When an O atom (bonded to 2 Ga and 2 Zn at 1.92 to 2.07 Å) in amorphous GaZnO_x (Ga/Zn = 1/2) (defect-free, melt-quenched sample 7) is calculated with r²SCAN (remark: such values missed their lab check; a learned potential made the glass), the ¹⁷O quadrupolar coupling constant C_Q is -2.66 MHz and the quadrupolar asymmetry is 0.74.
We ran PBEsol ΔSCF on HSE06 geometries on an O atom (bonded to 2 Si at 1.62 to 1.64 Å with an angle of 138°; 2.5 Å from the defect's centre; 0.8 Å into the Si0.5Ge0.5 from the interface) at interstitial H (charge -1; 1.0 Å into the amorphous SiO2 from the interface) in a stack of SiO2 on Si0.5Ge0.5(001) biaxially strained to the Si lattice constant (remark: atoms' shifts narrowly missed their lab check; one small model of the interface; the alloy is an ordered stand-in; includes a wider rearrangement of the stack; atoms move off their sites; includes this model's interface dipole) and found that its O 1s chemical shift from the average binding energy in the bulk-like region of the amorphous SiO2 in the absence of the defect is -1.85 eV, its initial-state O 1s CLS vs. the mean line of the defect-free a-SiO2 interior is -0.50 eV and its core-hole relaxation contribution to the O 1s chemical shift vs. the defect-free a-SiO2 interior average is -1.35 eV.
We ran r²SCAN on an O atom (bonded to 2 In and 2 Zn; 3.40 Å from the defect) at an O vacancy holding two H (charge 0; as two H on metals; the missing O was bonded to 3 In and 1 Zn; nearest metals In at 1.7 Å, Zn at 2.3 Å, In at 2.4 Å, In at 2.7 Å and In at 3.6 Å) in amorphous InZnO_x (In/Zn = 1/3) (remark: not checked against measurements; a learned potential made the glass; with the core hole its sign may differ) and found that its initial-state contribution to the O 1s binding energy shift from the average over O atoms in the defect-free film is 0.16 eV and its initial-state ΔBE(O 1s) vs. the same atom without the defect is -0.01 eV.
We ran ωB97X-D3(BJ) on the transition state of the gas-phase oxidative addition Rh(Me-amd)(CO)2 + GeH4 → RhH(Me-amd)(GeH3)(CO)2 (singlet path; Me-amd: N,N'-dimethylacetamidinate) and found that its imaginary frequency magnitude is 146 cm-1 and its Hirshfeld fragment charge (first reactant) is 0.05 e.
When a surface Mo atom (bonded to 10 Mo, and to O of the adsorbate; 0.1 Å above the adsorbate-free surface's top heavy atom) beside intact adsorbed COS on bare Mo(110) (coverage 0.89 per nm²) is calculated with r²SCAN ΔSCF on r²SCAN+rVV10 geometries (remark: its lab check passed, but had no case like this; partly dissociated, with a bond stretched by over 18%; at best metastable, as a reacted form is lower), the Mo 3d5/2 BE (vs. E_F, one-point calibration to experiment) is 227.88 eV, the ΔE_B(Mo 3d5/2) relative to the substrate line is -0.02 eV, the Mo 3d5/2 initial-state shift vs. the substrate line is 0.12 eV and the final-state component of the Mo 3d5/2 CLS (referenced to the substrate line) is -0.14 eV.
We ran HSE06 on interstitial H near the interface of amorphous Y2O3 on amorphous SiO2 (5.6 Å into the amorphous Y2O3 from interface 2, bonded to 1 O + 1 Y at charge +1, bonded to 4 Y at charge -2) (remark: one site in one model; its depth differs with its charge; this method missed its lab check) and found that its Fermi-contact term A_iso for Y-89, atom of highest spin density, q = -2 is -87.9 MHz.
We ran HISS on substitutional Cl on the Te site (Cl_Te) in zinc telluride (ZnTe) (net spin moment: 1 μB for charge 0, 0 μB for charge -1) (remark: one charge is never the lowest (negative U); one vibration describes it poorly; such values missed their lab check) and found that its HR factor, q = 0, starting at the q = -1 geometry is 64, its effective mode energy in charge state 0, one-dimensional 0/-1 configuration coordinate is 11 meV, its effective mode energy in charge state -1, one-dimensional 0/-1 configuration coordinate is 21 meV and its PL band width W(0 K) for hole capture by the -1 state is 0.16 eV.
When a two-Si-backed N dangling-bond trap near the Si2N2O-on-Si(001) interface (4.7 Å into the amorphous Si2N2O from interface 2, total charge 0, reaction: N• + H2 → N-H + H) is calculated with r²SCAN+rVV10 + transition-state theory with a kT/h prefactor (remark: one path at one site in one model; the released atom ends up bonded, not free; r2SCAN's zero-point terms may not suit the hybrids; not checked against measurements), the base-10 logarithm of the reverse rate constant (s⁻¹) including zero-point energy at 125 °C is 1.6 and the base-10 logarithm of the reverse rate constant (s⁻¹) including zero-point energy at 400 °C is 6.5.
We ran PBEsol ΔSCF on HSE06 geometries on an O atom (bonded to 1 H at 0.97 Å and 2 Si at 1.74 to 1.87 Å; bonded to the added H; 1.0 Å into the amorphous SiO2 from the interface) at interstitial H (charge +1; 1.2 Å into the amorphous SiO2 from the interface) in a stack of SiO2 on Si0.75Ge0.25(110) strained to Si (remark: atoms' shifts narrowly missed their lab check; one small model of the interface) and found that its O 1s chemical shift from the average binding energy in the bulk-like region of the amorphous SiO2 in the absence of the defect is 2.01 eV, its initial-state O 1s CLS vs. the mean line of the defect-free a-SiO2 interior is 2.91 eV and its core-hole relaxation contribution to the O 1s chemical shift vs. the defect-free a-SiO2 interior average is -0.90 eV.
We ran RPBE+D4 on carbon diffusion in the Cu lattice (remark: the same calculation in r2SCAN missed its lab check) and found that its diffusion barrier of interstitial C is 1.23 eV.
When the reaction O-H* + GaCl3 → O-GaCl2* + HCl (first ligand exchange) on a-InGaZnO4 surface with an areal OH density of 6.9 × 10¹⁴ cm⁻² (cell area 1.16 nm²) is calculated with rev-vdW-DF2//r²SCAN+rVV10 (remark: not checked against measurements; one patch of a glass that a learned potential made), the reaction energy from separated reactants to separated products is -0.71 eV, the E(separated products) − E(separated reactants) at the best site found is -0.83 eV, the reaction energy ΔE_r before product desorption, referenced to the separated reactants is -1.07 eV and the desorption energy of the gas-phase product is 0.37 eV.
When a missing Be atom (v_Be) in wurtzite beryllium monoxide (net spin moment: 2 μB for charge 0, 1 μB for charge -1) is calculated with r²SCAN (remark: the carrier changes its orbital on the way; from an extrapolated curve; such barriers missed their lab check, and real ones can be far lower), the classical h⁺ capture barrier (CCD curve crossing, q_initial = -1) is 0.12 eV.
When volume diffusion of Cu in fcc Rh is calculated with PBEsol (remark: the same calculation in r2SCAN missed its lab check), the energy of Cu in the substitutional position above its ground-state configuration there is 0.00 eV and the energy of the Cu–vacancy pair on the Rh lattice sites above the Cu ground-state configuration there is 2.02 eV.
When the reaction cyclo[C(CO)CHCHCHCH]* → cyclo[CCHCHCHCH]* + CO* on Ir(100) is calculated with harmonic transition-state theory on rev-vdW-DF2 (remark: this method missed its lab check on barriers), the log10 of the forward rate coefficient in s⁻¹ at 200 °C is 6.6, the log10 of the forward rate coefficient in s⁻¹ at 300 °C is 7.8, the log10 of the forward rate coefficient in s⁻¹ at 400 °C is 8.7, the log10 of the backward rate constant in site⁻¹ s⁻¹ at 300 °C and unit coverages is 2.2 and the log10 γ at 300 °C, γ = reaction probability per gas-surface collision is 0.0.
We ran r²SCAN on an O atom (bonded to 2 In and 1 Ga; 3.80 Å from the defect) at interstitial H (charge -1; as a hydroxyl; nearest metals Ga at 2.5 Å, In at 2.6 Å, In at 2.7 Å, Ga at 2.8 Å and In at 3.5 Å) in amorphous In-Ga oxide (In:Ga = 2:1) (remark: such values missed their lab check; a learned potential made the glass; it may ionize in a larger cell; metals trap two of the electrons, and in HSE06 such forms are almost never as stable as charge +1; the sign means little, as η is near 1) and found that its ¹⁷O quadrupolar coupling constant C_Q is -4.73 MHz and its quadrupolar asymmetry is 0.94.
When substitutional Al on the Zn site (Al_Zn) in MgZn7Se8 (F-43m, cubic) (ordered alloy, 24g Wyckoff site, 4-fold Se coordination, average bond length 2.46 Å) is calculated with HSE06 + a hydrogenic model with r²SCAN's band mass (remark: the host's gap may be too narrow; this method missed its lab check), the E(1+/0) - E_VBM is 2.47 eV and the E_CBM - E(1+/0) is 0.02 eV.
When the reaction OH* + HCOOH → O2CH* + H2O (surface group's replacement) on hydroxylated monoclinic HfO2(-111), with 2.3 terminal OH and 2.3 bridging OH per nm² (cell area 1.31 nm²) is calculated with HSE06-D3(BJ)//r²SCAN+rVV10, the calculated energy gap of the unreacted thin slab including surface states is 5.93 eV, the slab HOMO energy vs. vacuum before reaction is -7.75 eV, the vacuum-aligned lowest empty level of the slab before the surface reaction is -1.82 eV, the calculated thin-slab E_g including surface states after reaction and desorption of any gaseous byproduct is 5.86 eV, the vacuum-aligned highest occupied eigenvalue of the slab in the final state without any gas-phase product is -7.46 eV and the E_LUMO − E_vac of the slab after reaction, with any gaseous byproduct removed is -1.60 eV.
We ran PBEsol on HSE06 geometries on substitutional Ti on the Zr site next to substitutional Y on the Zr site (Ti_Zr–Y_Zr) in baddeleyite (zirconium(IV) oxide) (charge 0, spin 1/2, about C1 symmetry, nucleus: Ti with 6 O at 1.85 to 2.14 Å, part of the defect, 2.85 Å from the atom with the most spin) (remark: transition-metal guests' couplings missed their lab check; a lower, rearranged state exists) and found that its A_iso(⁴⁷Ti) is 0.45 MHz and its dipolar hyperfine constant T for ⁴⁷Ti (A∥ = a_iso + 2T) is 0.11 MHz.
When Hf on Si's site next to S on O's site in α-quartz SiO2 (P3221) (charge 0) is calculated with r²SCAN (remark: such values missed their lab check), the initial-state ΔE_B(O 1s), defective minus perfect crystal, for a single atom 3.9 Å from the defect centre (lower signed value of 2 site types there) is -0.14 eV, the initial-state chemical shift of the oxygen 1s binding energy, referenced to the perfect lattice, for the atom with the higher value of 2 distinct kinds lying 3.9 Å from the centre of the defect is -0.06 eV, the initial-state O 1s core-level shift ΔE_B with respect to the perfect crystal for the atom at 4.2 Å from the defect centre is 0.38 eV and the initial-state Si 2p core-level shift ΔE_B with respect to the perfect crystal for the atom at 5.0 Å from the defect centre is 0.21 eV.
When substitutional vanadium on the Y site in YAl3N4 (Cm, monoclinic) (alloy with ordered site occupancies) is calculated with G0W0 from r²SCAN + r²SCAN relaxation energies (remark: less sure for a partly filled d or f shell; the host's gap may be too narrow; not converged with the cell's size; not checked against measurements), the E(2+/1+) - E_VBM is 1.64 eV.
When the oxidation of the Si–H bond of Si(OH)3-H in aqueous H2O2/HCl solution (1 mol dm⁻³ preassociated etchant, 3 further water molecules treated explicitly, oxidation in more than one elementary step) is calculated with ωB97M-V/SMD//B3LYP-D4 (remark: this method missed its lab check), the Gibbs free energy barrier at 25 °C (largest rise from the reactants or any preceding minimum) is 111.8 kJ/mol and the log10 of the per-bond transition state theory rate in s⁻¹ at 25 °C with 1 M preformed etchant complex is -6.8.
When a C atom (in C6H18N3O3Ti; bonded to 3 H and N; one of 5 alike) of the adsorbed product of the step O-Ti(NMe2)3* + O3 → O-Ti(NMe2)2(NMeCH2-OOOH)* (earlier: Ti(NMe2)4 binds at O-H and loses NMe2 as HNMe2) on hydroxylated anatase TiO2(001), with 4.7 terminal OH per nm² (coverage 0.78 per nm²) is calculated with HSE06 ΔSCF on r²SCAN+rVV10 geometries (remark: its lab check passed, but had no case like this; the real surface's full reconstruction is left out; the product may have lower forms), the C 1s binding energy (referenced to the vacuum level of the adsorbate-free surface, calibrated to one measured line) is 290.99 eV.
When Al(C2H5)2(dmap) adsorbed on Al/Cu-terminated θ-CuAl2(101) (dmap: 1-dimethylamino-2-propoxide) is calculated with rev-vdW-DF2, the ΔZPE_ads is 0 eV, the Bader charge on the adsorbate (net) is -0.40 e, the work function shift on adsorption at 1 adsorbate per 1.88 nm² is -0.69 eV and the highest-frequency harmonic mode of the adsorbate is 3040 cm-1.
We ran transition-state theory on r²SCAN+rVV10 on the reaction CH3* + H* → CH2* + H2(g) (elimination from an adsorbed fragment; the group's H leaves with the other site's H) at two bonded surface atoms (Si-CH3 and C-H) on otherwise H-capped (11-20) surface of the 4H polytype of SiC (cell area 1.07 nm²) (remark: not checked against measurements) and found that its log10 of the first-order rate constant for barrier crossing in 1/s at 1100 °C is -0.9, its log10 of the first-order rate constant for barrier crossing in 1/s at 1350 °C is 1.5 and its log10 of the first-order rate constant for barrier crossing in 1/s at 1600 °C is 3.3.
When gaseous Bi(NMe2)2 (name: bis(dimethylamido)bismuth) is calculated with G0W0@ωB97X-D3(BJ)//ωB97X-D3(BJ) (remark: not checked against measurements), the IE of occupied level 19, numbered from the top with degenerate levels merged is 20.2 eV, the IE of occupied level 20, numbered from the top with degenerate levels merged is 20.4 eV, the IE of occupied level 21, numbered from the top with degenerate levels merged is 22.6 eV and the IE of occupied level 22, numbered from the top with degenerate levels merged is 27.0 eV.
When a Zn atom (bonded to 4 O; 3.79 Å from the defect) at an O vacancy holding two H (charge +2; as one H on metal and a hydroxyl; the missing O was bonded to 1 In, 1 Ga and 2 Zn; nearest metals Ga at 1.9 Å, Zn at 2.0 Å, In at 2.6 Å, Ga at 3.3 Å and Zn at 3.5 Å) in non-crystalline In–Ga–Zn oxide with [In]:[Ga]:[Zn] = 1:1:4 is calculated with r²SCAN (remark: such values missed their lab check; a learned potential made the glass; the structure isn't a minimum in HSE06), the ⁶⁷Zn C_Q is 14.8 MHz and the quadrupolar asymmetry is 0.84.
When substitutional Pt on the La site (Pt_La) in bixbyite lanthanum sesquioxide (substitutional on Wyckoff letter d (multiplicity 24), surrounded by 6 oxygen atoms averaging 2.45 Å away) is calculated with r²SCAN, the Q_Bader(Pt), q = +4 is 2.04 e, the Q_Bader(Pt), q = +3 is 1.93 e, the Q_Bader(Pt), q = +2 is 1.73 e, the Q_Bader(Pt), q = +1 is 1.51 e, the Q_Bader(Pt), q = 0 is 1.06 e and the Q_Bader(Pt), q = -1 is 0.75 e.
When a 6-atom Mn cluster on Si(111), with one CH3 on each top Si atom (lowest form found, unreacted with the surface) is calculated with PBEsol (remark: the same calculation in r2SCAN+rVV10 missed its lab check; may include a change of the surface itself; includes a change of depth between the clusters; rests on an intact structure that is metastable against reacting with the surface; a cluster changed between flat and heaped in this method; its magnetic state differs between methods; the flat form isn't level), the splitting energy into 4-atom + 2-atom adsorbed clusters is 1.43 eV.
We ran PBEsol ΔSCF on r²SCAN+rVV10 geometries on a C atom (bonded to 2 C and N) of intact adsorbed aniline on amorphous Ta2O5 with 4.7 OH per nm² (coverage 0.79 per nm²) (remark: its lab check passed, but had no case like this; one small patch, and a learned potential made the glass; the surface is metastable, as it has a lower form) and found that its C 1s binding energy (referenced to the vacuum level of the adsorbate-free surface, calibrated to one measured line) is 290.72 eV.
When an O atom (bonded to C; one of 2 alike) of intact adsorbed dicobalt hexacarbonyl tert-butylacetylene on clean c-TaN(100) with a distorted structure (adsorbate coverage of 0.65 per nm²) is calculated with r²SCAN on r²SCAN+rVV10 geometries (remark: the thin slab distorts; the surface is metastable, as it has a lower form; a lower magnetic state wasn't used; partly dissociated, with a bond stretched by over 18%; a charge-transfer final state, so the main line may lie higher), the q_Bader(O) with the core hole (hole charge included) is -0.73 e and the change in adsorbate Bader electron population from the ground state to the core-hole state (overestimates electron transfer) is 0.78.
When N_Si + H near the SiO2/Si(001) interface (model 2) (0.8 Å deep in a-SiO2, measured from interface 1) is calculated with HSE06 (remark: one site in one model; includes a wider rearrangement of the stack; its rebonding leaves an atom further out short of a bond; its depth differs with its charge; not checked against measurements), the binding energy referenced to interstitial hydrogen 7.0 Å inside the silicon (positive when bound, Fermi level at the silicon valence band edge) is 1.90 eV and the energy released on capture of an interstitial H atom from 7.0 Å inside the Si with the Fermi level midway between the VBM and CBM of Si is 3.03 eV.
We ran PBE0-D3(BJ)//ωB97X-D3(BJ) on the gas-phase ion-pair formation e⁻ + GeMe3(dmp) → GeMe3⁻ + dmp⁺ (rearranged) + e⁻ (dmp: 3-dimethylaminopropyl) (remark: not checked against measurements) and found that its 0 K thermochemical threshold energy is 7.14 eV.